DFT results

amorphous InGaZnO<sub>4</sub> with a low mass density of 4.75 g cm⁻³, O atom (of a hydroxyl; neighbours Ga at 1.93 Å (which has 4 O), Zn at 2.18 Å (4 O); H at 0.975 Å; 0.98 Å from the defect) at interstitial H (charge +1; as a hydroxyl; nearest metals Ga at 2.4 Å, Zn at 2.5 Å, Zn at 2.7 Å, Zn at 2.7 Å and Zn at 3.2 Å) by LAK on r2SCAN geometries (remark: such values missed their lab check; a learned potential made the glass; the sign means little, as η is near 1) -> quadrupole coupling C_Q of ¹⁷O -6.71 MHz, field-gradient asymmetry η 0.80
amorphous In<sub>2</sub>O<sub>3</sub>, O atom (bonded to 4 In; 2.63 Å from the defect) at an O vacancy (charge +2; the missing O was bonded to 4 In; nearest metals In at 1.9 Å, In at 2.3 Å, In at 2.6 Å, In at 2.8 Å and In at 3.0 Å) by r2SCAN meta-GGA (remark: such values missed their lab check; a learned potential made the glass) -> quadrupole coupling C_Q of ¹⁷O 1.69 MHz, field-gradient asymmetry η 0.70